{"formula": "YHf₂Zr", "sg": "Pmm2", "case": "[001] axis strained uniaxially by +1.2%", "xc": "PET-MAD-S 1.6 (machine-learned potential)", "volume per atom [Å³ per atom]": 24.8}